Relaxed structures from a DFT study of an ordered alloy with Cd on 1 of 8 In sites in InP (F-43m); neutral In7CdP8 cell of symmetry F-43m, in tension along [111]

They can include metastable forms, forms that only their symmetry keeps from distorting, and reference structures, such as a clean host or a free molecule. Many lattices were held, and may come from another functional.

The crystal with its guest (In7CdP8), relaxed in r2SCAN with its tensile strain held at 1% and its other strains free:
{"group": "R3m", "cell": {"a": 8.319, "c": 20.642}, "sites": [["Cd", "3a", 0, 0, 0.0007], ["In", "3a", 0, 0, 0.5002], ["In", "9b", 0.0027, 0.5014, 0.9997], ["In", "9b", 0.1682, 0.3364, 0.8344], ["P", "3a", 0, 0, 0.1242], ["P", "3a", 0, 0, 0.6248], ["P", "9b", 0.0013, 0.5006, 0.6246], ["P", "9b", 0.1671, 0.3342, 0.4579]]}

The crystal with its guest (In7CdP8), relaxed in r2SCAN with its tensile strain held at 2.5% and its other strains free:
{"group": "R3m", "cell": {"a": 8.286, "c": 20.948}, "sites": [["Cd", "3a", 0, 0, 0.9979], ["In", "3a", 0, 0, 0.4996], ["In", "9b", 0.0032, 0.5016, 0.4983], ["In", "9b", 0.1679, 0.3358, 0.3331], ["P", "3a", 0, 0, 0.376], ["P", "3a", 0, 0, 0.876], ["P", "9b", 0.001, 0.5005, 0.8761], ["P", "9b", 0.1674, 0.3349, 0.7093]]}

The crystal with its guest (In7CdP8), relaxed in r2SCAN with its tensile strain held at 5% and its other strains free:
{"group": "R3m", "cell": {"a": 8.235, "c": 21.459}, "sites": [["Cd", "3a", 0, 0, 0.0044], ["In", "3a", 0, 0, 0.5006], ["In", "9b", 0.0023, 0.5011, 0.0007], ["In", "9b", 0.168, 0.336, 0.8358], ["P", "3a", 0, 0, 0.1239], ["P", "3a", 0, 0, 0.623], ["P", "9b", 0.0024, 0.5012, 0.6231], ["P", "9b", 0.1673, 0.3346, 0.4564]]}

The crystal with its guest (In7CdP8), relaxed in r2SCAN with its tensile strain held at 7.5% and its other strains free:
{"group": "R3m", "cell": {"a": 8.19, "c": 21.97}, "sites": [["Cd", "3a", 0, 0, 0.006], ["In", "3a", 0, 0, 0.5008], ["In", "9b", 0.0021, 0.501, 0.0011], ["In", "9b", 0.1678, 0.3357, 0.8364], ["P", "3a", 0, 0, 0.1241], ["P", "3a", 0, 0, 0.6221], ["P", "9b", 0.0032, 0.5016, 0.6225], ["P", "9b", 0.1674, 0.3348, 0.4557]]}

The crystal with its guest (In7CdP8), relaxed in r2SCAN with its tensile strain held at 10% and its other strains free:
{"group": "R3m", "cell": {"a": 8.159, "c": 22.481}, "sites": [["Cd", "3a", 0, 0, 0.9931], ["In", "3a", 0, 0, 0.4991], ["In", "9b", 0.0023, 0.5012, 0.4966], ["In", "9b", 0.1677, 0.3355, 0.3321], ["P", "3a", 0, 0, 0.3782], ["P", "3a", 0, 0, 0.876], ["P", "9b", 0.0017, 0.5008, 0.8778], ["P", "9b", 0.1685, 0.337, 0.7114]]}

The crystal with its guest (In7CdP8), relaxed in r2SCAN with its tensile strain held at 12.5% and its other strains free:
{"group": "R3m", "cell": {"a": 8.136, "c": 22.992}, "sites": [["Cd", "3a", 0, 0, 0.0081], ["In", "3a", 0, 0, 0.5003], ["In", "9b", 0.002, 0.501, 0.0009], ["In", "9b", 0.1675, 0.335, 0.837], ["P", "3a", 0, 0, 0.1246], ["P", "3a", 0, 0, 0.6214], ["P", "9b", 0.0046, 0.5023, 0.6219], ["P", "9b", 0.1677, 0.3354, 0.4554]]}

The crystal with its guest (In7CdP8), relaxed in r2SCAN with its tensile strain held at 15% and its other strains free:
{"group": "R3m", "cell": {"a": 8.119, "c": 23.503}, "sites": [["Cd", "3a", 0, 0, 0.991], ["In", "3a", 0, 0, 0.5004], ["In", "9b", 0.0012, 0.5006, 0.4962], ["In", "9b", 0.1676, 0.3352, 0.3331], ["P", "3a", 0, 0, 0.3786], ["P", "3a", 0, 0, 0.8748], ["P", "9b", 0.0025, 0.5013, 0.8777], ["P", "9b", 0.1694, 0.3389, 0.7114]]}

The crystal with its guest (In7CdP8), relaxed in r2SCAN with its tensile strain held at 20% and its other strains free:
{"group": "R3m", "cell": {"a": 8.142, "c": 24.525}, "sites": [["Cd", "3a", 0, 0, 0.9796], ["In", "3a", 0, 0, 0.495], ["In", "9b", 0.1708, 0.3417, 0.8258], ["In", "9b", 0.1716, 0.3433, 0.3513], ["P", "3a", 0, 0, 0.3823], ["P", "3a", 0, 0, 0.8672], ["P", "9b", 0.0001, 0.5001, 0.8702], ["P", "9b", 0.1796, 0.3593, 0.7113]]}

The crystal with its guest (In7CdP8), relaxed in r2SCAN with its tensile strain held at 18.75% and its other strains free:
{"group": "R3m", "cell": {"a": 8.117, "c": 24.269}, "sites": [["Cd", "3a", 0, 0, 0.0098], ["In", "3a", 0, 0, 0.4977], ["In", "9b", 0.0021, 0.501, 0.9978], ["In", "9b", 0.1668, 0.3336, 0.837], ["P", "3a", 0, 0, 0.1268], ["P", "3a", 0, 0, 0.6221], ["P", "9b", 0.0077, 0.5038, 0.6226], ["P", "9b", 0.1684, 0.3369, 0.4571]]}

The crystal with its guest (In7CdP8), relaxed in r2SCAN with its tensile strain held at 17.5% and its other strains free:
{"group": "R3m", "cell": {"a": 8.116, "c": 24.014}, "sites": [["Cd", "3a", 0, 0, 0.0098], ["In", "3a", 0, 0, 0.4985], ["In", "9b", 0.0021, 0.501, 0.9984], ["In", "9b", 0.1669, 0.3337, 0.8373], ["P", "3a", 0, 0, 0.1264], ["P", "3a", 0, 0, 0.6216], ["P", "9b", 0.0074, 0.5037, 0.6222], ["P", "9b", 0.1683, 0.3366, 0.4566]]}

The crystal with its guest (In7CdP8), relaxed in PBEsol with its tensile strain held at 1% and its other strains free:
{"group": "R3m", "cell": {"a": 8.275, "c": 20.532}, "sites": [["Cd", "3a", 0, 0, 0.0007], ["In", "3a", 0, 0, 0.5002], ["In", "9b", 0.003, 0.5015, 0.9997], ["In", "9b", 0.1683, 0.3367, 0.8345], ["P", "3a", 0, 0, 0.1237], ["P", "3a", 0, 0, 0.6248], ["P", "9b", 0.0027, 0.5014, 0.6248], ["P", "9b", 0.1672, 0.3344, 0.4578]]}

The crystal with its guest (In7CdP8), relaxed in PBEsol with its tensile strain held at 2.5% and its other strains free:
{"group": "R3m", "cell": {"a": 8.241, "c": 20.836}, "sites": [["Cd", "3a", 0, 0, 0.0021], ["In", "3a", 0, 0, 0.5005], ["In", "9b", 0.0028, 0.5014, 0.0002], ["In", "9b", 0.1683, 0.3367, 0.8351], ["P", "3a", 0, 0, 0.1235], ["P", "3a", 0, 0, 0.624], ["P", "9b", 0.003, 0.5015, 0.6242], ["P", "9b", 0.1673, 0.3345, 0.4572]]}

The crystal with its guest (In7CdP8), relaxed in PBEsol with its tensile strain held at 5% and its other strains free:
{"group": "R3m", "cell": {"a": 8.187, "c": 21.345}, "sites": [["Cd", "3a", 0, 0, 0.9956], ["In", "3a", 0, 0, 0.4993], ["In", "9b", 0.0029, 0.5014, 0.4974], ["In", "9b", 0.168, 0.3359, 0.3326], ["P", "3a", 0, 0, 0.3771], ["P", "3a", 0, 0, 0.8766], ["P", "9b", 0.0015, 0.5007, 0.877], ["P", "9b", 0.1687, 0.3373, 0.7101]]}

The crystal with its guest (In7CdP8), relaxed in PBEsol with its tensile strain held at 7.5% and its other strains free:
{"group": "R3m", "cell": {"a": 8.141, "c": 21.853}, "sites": [["Cd", "3a", 0, 0, 0.9939], ["In", "3a", 0, 0, 0.4992], ["In", "9b", 0.0025, 0.5013, 0.4967], ["In", "9b", 0.1678, 0.3357, 0.3322], ["P", "3a", 0, 0, 0.3781], ["P", "3a", 0, 0, 0.8765], ["P", "9b", 0.0018, 0.5009, 0.8777], ["P", "9b", 0.1691, 0.3382, 0.7108]]}

The crystal with its guest (In7CdP8), relaxed in PBEsol with its tensile strain held at 10% and its other strains free:
{"group": "R3m", "cell": {"a": 8.102, "c": 22.361}, "sites": [["Cd", "3a", 0, 0, 0.993], ["In", "3a", 0, 0, 0.4989], ["In", "9b", 0.0027, 0.5013, 0.4964], ["In", "9b", 0.1679, 0.3357, 0.3319], ["P", "3a", 0, 0, 0.3784], ["P", "3a", 0, 0, 0.8768], ["P", "9b", 0.0019, 0.501, 0.878], ["P", "9b", 0.1693, 0.3386, 0.7114]]}

The crystal with its guest (In7CdP8), relaxed in PBEsol with its tensile strain held at 12.5% and its other strains free:
{"group": "R3m", "cell": {"a": 8.08, "c": 22.869}, "sites": [["Cd", "3a", 0, 0, 0.9918], ["In", "3a", 0, 0, 0.4993], ["In", "9b", 0.0018, 0.5009, 0.4961], ["In", "9b", 0.1679, 0.3358, 0.3322], ["P", "3a", 0, 0, 0.3789], ["P", "3a", 0, 0, 0.876], ["P", "9b", 0.0022, 0.5011, 0.8783], ["P", "9b", 0.1699, 0.3398, 0.7114]]}

The crystal with its guest (In7CdP8), relaxed in PBEsol with its tensile strain held at 15% and its other strains free:
{"group": "R3m", "cell": {"a": 8.057, "c": 23.378}, "sites": [["Cd", "3a", 0, 0, 0.0093], ["In", "3a", 0, 0, 0.5003], ["In", "9b", 0.0023, 0.5012, 0.0007], ["In", "9b", 0.1673, 0.3345, 0.8375], ["P", "3a", 0, 0, 0.1244], ["P", "3a", 0, 0, 0.6209], ["P", "9b", 0.0077, 0.5038, 0.6218], ["P", "9b", 0.168, 0.336, 0.4551]]}

The crystal with its guest (In7CdP8), relaxed in PBEsol with its tensile strain held at 20% and its other strains free:
{"group": "R3m", "cell": {"a": 8.062, "c": 24.394}, "sites": [["Cd", "3a", 0, 0, 0.0168], ["In", "3a", 0, 0, 0.5023], ["In", "9b", 0.0046, 0.5023, 0.5061], ["In", "9b", 0.0065, 0.5033, 0.9898], ["P", "3a", 0, 0, 0.1296], ["P", "3a", 0, 0, 0.6187], ["P", "9b", 0.0217, 0.5108, 0.6219], ["P", "9b", 0.1676, 0.3351, 0.4596]]}

The crystal with its guest (In7CdP8), relaxed in PBEsol with its tensile strain held at 19.38% and its other strains free:
{"group": "R3m", "cell": {"a": 8.05, "c": 24.268}, "sites": [["Cd", "3a", 0, 0, 0.0111], ["In", "3a", 0, 0, 0.4986], ["In", "9b", 0.0004, 0.5002, 0.5042], ["In", "9b", 0.0028, 0.5014, 0.9976], ["P", "3a", 0, 0, 0.1264], ["P", "3a", 0, 0, 0.6212], ["P", "9b", 0.0113, 0.5057, 0.6225], ["P", "9b", 0.1685, 0.337, 0.4567]]}

The crystal with its guest (In7CdP8), relaxed in PBEsol with its tensile strain held at 18.75% and its other strains free:
{"group": "R3m", "cell": {"a": 8.049, "c": 24.14}, "sites": [["Cd", "3a", 0, 0, 0.9884], ["In", "3a", 0, 0, 0.5006], ["In", "9b", 0.1669, 0.3339, 0.8288], ["In", "9b", 0.1682, 0.3364, 0.3359], ["P", "3a", 0, 0, 0.3792], ["P", "3a", 0, 0, 0.8736], ["P", "9b", 0.0033, 0.5017, 0.8768], ["P", "9b", 0.1726, 0.3451, 0.7112]]}

The crystal with its guest (In7CdP8), relaxed in PBEsol with its tensile strain held at 17.5% and its other strains free:
{"group": "R3m", "cell": {"a": 8.049, "c": 23.886}, "sites": [["Cd", "3a", 0, 0, 0.989], ["In", "3a", 0, 0, 0.5002], ["In", "9b", 0, 0.5, 0.4957], ["In", "9b", 0.1681, 0.3362, 0.3345], ["P", "3a", 0, 0, 0.3792], ["P", "3a", 0, 0, 0.8745], ["P", "9b", 0.0029, 0.5014, 0.8775], ["P", "9b", 0.1718, 0.3436, 0.7114]]}

The crystal with its guest (In7CdP8), relaxed in RPBE with its tensile strain held at 1% and its other strains free:
{"group": "R3m", "cell": {"a": 8.482, "c": 21.038}, "sites": [["Cd", "3a", 0, 0, 0.0006], ["In", "3a", 0, 0, 0.5002], ["In", "9b", 0.0029, 0.5014, 0.9996], ["In", "9b", 0.1683, 0.3365, 0.8344], ["P", "3a", 0, 0, 0.1244], ["P", "3a", 0, 0, 0.6248], ["P", "9b", 0.0009, 0.5005, 0.6247], ["P", "9b", 0.1671, 0.3342, 0.4579]]}

The crystal with its guest (In7CdP8), relaxed in RPBE with its tensile strain held at 2.5% and its other strains free:
{"group": "R3m", "cell": {"a": 8.452, "c": 21.351}, "sites": [["Cd", "3a", 0, 0, 0.0019], ["In", "3a", 0, 0, 0.5004], ["In", "9b", 0.0027, 0.5013, 0.0001], ["In", "9b", 0.1683, 0.3366, 0.8349], ["P", "3a", 0, 0, 0.1242], ["P", "3a", 0, 0, 0.6242], ["P", "9b", 0.0011, 0.5006, 0.624], ["P", "9b", 0.1672, 0.3343, 0.4574]]}

The crystal with its guest (In7CdP8), relaxed in RPBE with its tensile strain held at 5% and its other strains free:
{"group": "R3m", "cell": {"a": 8.406, "c": 21.872}, "sites": [["Cd", "3a", 0, 0, 0.0039], ["In", "3a", 0, 0, 0.5005], ["In", "9b", 0.0023, 0.5012, 0.0006], ["In", "9b", 0.1682, 0.3365, 0.8356], ["P", "3a", 0, 0, 0.1241], ["P", "3a", 0, 0, 0.6233], ["P", "9b", 0.0016, 0.5008, 0.6232], ["P", "9b", 0.1673, 0.3346, 0.4567]]}

The crystal with its guest (In7CdP8), relaxed in RPBE with its tensile strain held at 7.5% and its other strains free:
{"group": "R3m", "cell": {"a": 8.367, "c": 22.392}, "sites": [["Cd", "3a", 0, 0, 0.0056], ["In", "3a", 0, 0, 0.5004], ["In", "9b", 0.0021, 0.5011, 0.0007], ["In", "9b", 0.168, 0.3359, 0.8361], ["P", "3a", 0, 0, 0.1244], ["P", "3a", 0, 0, 0.6226], ["P", "9b", 0.0024, 0.5012, 0.6227], ["P", "9b", 0.1674, 0.3348, 0.4562]]}

The crystal with its guest (In7CdP8), relaxed in RPBE with its tensile strain held at 10% and its other strains free:
{"group": "R3m", "cell": {"a": 8.338, "c": 22.913}, "sites": [["Cd", "3a", 0, 0, 0.0065], ["In", "3a", 0, 0, 0.5002], ["In", "9b", 0.002, 0.501, 0.0007], ["In", "9b", 0.1679, 0.3357, 0.8364], ["P", "3a", 0, 0, 0.1245], ["P", "3a", 0, 0, 0.6222], ["P", "9b", 0.0031, 0.5015, 0.6224], ["P", "9b", 0.1676, 0.3351, 0.4561]]}

The crystal with its guest (In7CdP8), relaxed in RPBE with its tensile strain held at 12.5% and its other strains free:
{"group": "R3m", "cell": {"a": 8.321, "c": 23.434}, "sites": [["Cd", "3a", 0, 0, 0.9929], ["In", "3a", 0, 0, 0.5001], ["In", "9b", 0.0021, 0.5011, 0.4969], ["In", "9b", 0.1677, 0.3354, 0.333], ["P", "3a", 0, 0, 0.3777], ["P", "3a", 0, 0, 0.8751], ["P", "9b", 0.002, 0.501, 0.8771], ["P", "9b", 0.1685, 0.337, 0.7111]]}

The crystal with its guest (In7CdP8), relaxed in RPBE with its tensile strain held at 17.5% and its other strains free:
{"group": "R3m", "cell": {"a": 8.319, "c": 24.475}, "sites": [["Cd", "3a", 0, 0, 0.9928], ["In", "3a", 0, 0, 0.5028], ["In", "9b", 0.0012, 0.5006, 0.497], ["In", "9b", 0.1677, 0.3354, 0.3361], ["P", "3a", 0, 0, 0.3766], ["P", "3a", 0, 0, 0.8729], ["P", "9b", 0.0033, 0.5016, 0.8751], ["P", "9b", 0.1693, 0.3386, 0.7101]]}

The crystal with its guest (In7CdP8), relaxed in RPBE with its tensile strain held at 15% and its other strains free:
{"group": "R3m", "cell": {"a": 8.312, "c": 23.955}, "sites": [["Cd", "3a", 0, 0, 0.9926], ["In", "3a", 0, 0, 0.5014], ["In", "9b", 0.0018, 0.5009, 0.4968], ["In", "9b", 0.1676, 0.3352, 0.3342], ["P", "3a", 0, 0, 0.3774], ["P", "3a", 0, 0, 0.8742], ["P", "9b", 0.0027, 0.5013, 0.8764], ["P", "9b", 0.1688, 0.3376, 0.7108]]}
